DFT results

Within r2SCAN-D4//ωB97X-D3(BJ), cleavage of the OsO2–O bond in gas-phase OsO3 (remark: not checked against measurements) is found to have a BDE(0 K) of 6.38 eV.
Within CCSD(T)//ωB97X-D3(BJ), the gas-phase dissociation SnH2Et → SnHEt + H (remark: not checked against measurements) is found to have a BDE(0 K) of 2.00 eV.
the gas-phase dissociation SiMeI3 → SiMeI2 + I was studied in B2GP-PLYP-D3(BJ)//ωB97X-D3(BJ) (remark: not checked against measurements), where its BDE(0 K) equals 3.04 eV.
the gas-phase dissociation HOCH2CH2OH → CH2CH2OH + OH (parent molecule: ethylene glycol) was studied in CCSD(T)//ωB97X-D3(BJ) (remark: not checked against measurements), where its BDE(0 K) equals 4.04 eV.
the loss of OH from TaF(OH) to give TaF in the gas phase was studied in PBE0-D3(BJ)//ωB97X-D3(BJ) (remark: not checked against measurements; a ground state's spin is unsure), where its BDE(0 K) equals 5.59 eV.
Within PBE0-D3(BJ)//ωB97X-D3(BJ), the gas-phase dissociation Al(MeCp)Me2 → AlMe2 + MeCp (remark: not checked against measurements) is found to have a BDE(0 K) of 3.25 eV.
Within CCSD(T)//ωB97X-D3(BJ), the gas-phase dissociation IrMeF → IrMe + F (remark: not checked against measurements; a ground state's spin is unsure) is found to have a BDE(0 K) of 4.06 eV.
the gas-phase dissociation HfCl2(OtBu) → HfCl(OtBu) + Cl was studied in B2GP-PLYP-D3(BJ)//ωB97X-D3(BJ) (remark: not checked against measurements; the spin-orbit correction may lower a closed shell slightly too much), where its BDE(0 K) equals 5.10 eV.
Within r2SCAN-D4//ωB97X-D3(BJ), the gas-phase dissociation SnHCl → SnH + Cl (remark: not checked against measurements) is found to have a BDE(0 K) of 3.88 eV.
Within CCSD(T)//ωB97X-D3(BJ), the gas-phase dissociation NC4H8 → C4H7N (SMILES C1=NCCC1) + H (parent molecule: the neutral radical of the pyrrolidino ligand) (remark: not checked against measurements) is found to have a BDE(0 K) of 1.22 eV.
Within ωB97M-V//ωB97X-D3(BJ), cleavage of the IrOF3–F bond in gas-phase IrOF4 (remark: not checked against measurements) is found to have a BDE(0 K) of 2.50 eV.
Within ωB97M-V//ωB97X-D3(BJ), the gas-phase dissociation Ga(vinyl)2 → Ga(vinyl) + C2H3 (remark: not checked against measurements) is found to have a BDE(0 K) of 1.70 eV.
Within B2GP-PLYP-D3(BJ)//ωB97X-D3(BJ), the gas-phase dissociation Hthd → thd + H (parent molecule: 2,2,6,6-tetramethyl-3,5-heptanedione (enol), thd: the neutral radical of the 2,2,6,6-tetramethyl-3,5-heptanedionato ligand) (remark: not checked against measurements) is found to have a BDE(0 K) of 4.16 eV.
the loss of OH from IrCl3(OH) to give IrCl3 in the gas phase was studied in ωB97M-V//ωB97X-D3(BJ) (remark: not checked against measurements), where its BDE(0 K) equals 2.38 eV.
Within B2GP-PLYP-D3(BJ)//ωB97X-D3(BJ), the gas-phase dissociation SiCl(NMe2) → Si(NMe2) + Cl (remark: not checked against measurements) is found to have a BDE(0 K) of 4.45 eV.
Within B2GP-PLYP-D3(BJ)//ωB97X-D3(BJ), the loss of CO from Ir(SiH3)(CO)2 to give Ir(SiH3)(CO) in the gas phase (remark: not checked against measurements) is found to have a BDE(0 K) of 2.10 eV.
the gas-phase dissociation Ir(acac)(CO) → Ir(acac) + CO (acac: acetylacetonato) was studied in r2SCAN-D4//ωB97X-D3(BJ) (remark: not checked against measurements), where its BDE(0 K) equals 3.43 eV.
Within B2GP-PLYP-D3(BJ)//ωB97X-D3(BJ), the loss of PH3 from AuCl(PH3) to give AuCl in the gas phase (remark: not checked against measurements) is found to have a BDE(0 K) of 2.53 eV.
the gas-phase dissociation BrCN → CBr + N (parent molecule: cyanogen bromide) was studied in ωB97M-V//ωB97X-D3(BJ) (remark: not checked against measurements), where its BDE(0 K) equals 8.10 eV.
Within B2GP-PLYP-D3(BJ)//ωB97X-D3(BJ), the gas-phase dissociation Ti(tBu)Cl3 → TiCl3 + tBu (remark: not checked against measurements) is found to have a BDE(0 K) of 2.19 eV.
Within ωB97M-V//ωB97X-D3(BJ), the gas-phase dissociation ZrCl4(OMe2) → ZrCl4 + Me2O (remark: not checked against measurements) is found to have a BDE(0 K) of 0.77 eV.
the gas-phase dissociation BH2(OiPr) → BH2 + OiPr was studied in r2SCAN-D4//ωB97X-D3(BJ) (remark: not checked against measurements), where its BDE(0 K) equals 5.76 eV.
Within PBE0-D3(BJ)//ωB97X-D3(BJ), the gas-phase dedimerization of (NbF5)2 to 2 NbF5 (remark: not checked against measurements) is found to have a BDE(0 K) of 0.79 eV.
Within B2GP-PLYP-D3(BJ)//ωB97X-D3(BJ), the gas-phase dissociation WF5(SMe) → WF5 + SMe (remark: not checked against measurements) is found to have a BDE(0 K) of 2.49 eV.
Within r2SCAN-D4//ωB97X-D3(BJ), the gas-phase dissociation InMe2(SMe) → InMe(SMe) + CH3 (remark: not checked against measurements) is found to have a BDE(0 K) of 2.37 eV.
the gas-phase dissociation VO → V + O was studied in r2SCAN-D4//ωB97X-D3(BJ) (remark: not checked against measurements; a ground state's spin is unsure), where its BDE(0 K) equals 7.12 eV.
Within B2GP-PLYP-D3(BJ)//ωB97X-D3(BJ), the loss of NH2 from Hf(NH2)4 to give Hf(NH2)3 in the gas phase (remark: not checked against measurements) is found to have a BDE(0 K) of 4.59 eV.
the gas-phase dissociation MoCp(CO)3 → Mo(CO)3 + Cp was studied in PBE0-D3(BJ)//ωB97X-D3(BJ) (remark: not checked against measurements), where its BDE(0 K) equals 3.82 eV.
cleavage of the BF2–H bond in gas-phase BHF2 was studied in PBE0-D3(BJ)//ωB97X-D3(BJ) (remark: not checked against measurements), where its BDE(0 K) equals 4.43 eV.
the gas-phase dissociation SbH → Sb + H was studied in ωB97M-V//ωB97X-D3(BJ) (remark: not checked against measurements), where its BDE(0 K) equals 2.52 eV.
Within r2SCAN-D4//ωB97X-D3(BJ), the dissociation of gaseous In(NH3) into In and NH3 (remark: not checked against measurements) is found to have a BDE(0 K) of 0.32 eV.
Within r2SCAN-D4//ωB97X-D3(BJ), the gas-phase dissociation tBuNHNH2 → (CH3)2CNHNH2 + CH3 (parent molecule: tert-butylhydrazine) (remark: not checked against measurements) is found to have a BDE(0 K) of 3.01 eV.